the aqueous cleavage of the Si-N bond of Si(NH2)2(OH)-NHSiH3 (a cluster model of silicon nitride) by acid hydrolysis with H3O⁺, 2 further explicit waters, etchant at 1 mol/L, associative path by ωB97M-V/C-PCM//B3LYP-D4 (remark: this method missed its lab check; in ωB97M-V/SMD it lies below a neighboring minimum, so is no barrier from that side) => Gibbs energy of the third transition state relative to the separated reactants (Si-O forms, 25 °C) -51.7 kJ/mol